- Na2AgAs2 [C2/m]: r²SCAN density ρ 4.60 g/cm3, energy above the convex hull of competing phases 30 meV per atom, energy of cohesion 2.54 eV per atom, DOS at the Fermi level 0.29 per eV per atom
- LaPd2Sb2 [P4/nmm]: r²SCAN density ρ 8.60 g/cm3, energy above the convex hull of competing phases -16 meV per atom, energy of cohesion 4.40 eV per atom, DOS at the Fermi level 0.35 per eV per atom
- SrCuGe3 [Cmmm]: r²SCAN density ρ 5.98 g/cm3, energy above the convex hull of competing phases 74 meV per atom, energy of cohesion 3.77 eV per atom, DOS at the Fermi level 0.32 per eV per atom
- PtIn [C2/m]: r²SCAN density ρ 13.65 g/cm3, energy above the convex hull of competing phases 54 meV per atom, energy of cohesion 4.61 eV per atom, DOS at the Fermi level 0.33 per eV per atom
- Ba3Ir2O7 [I4/mmm]: r²SCAN density ρ 8.72 g/cm3, energy above the convex hull of competing phases 55 meV per atom, energy of cohesion 5.32 eV per atom, DOS at the Fermi level 0.42 per eV per atom
- NaCa4B3N6 [Im-3m]: r²SCAN density ρ 2.65 g/cm3, energy above the convex hull of competing phases -18 meV per atom, energy of cohesion 5.33 eV per atom
- Be2Sn2As3P [C2]: r²SCAN density ρ 4.91 g/cm3, energy above the convex hull of competing phases 3 meV per atom
- SnSiO3 [P2/c]: r2SCAN+rVV10 density ρ 4.46 g/cm3, energy above the convex hull of competing phases 39 meV per atom, energy of cohesion 5.75 eV per atom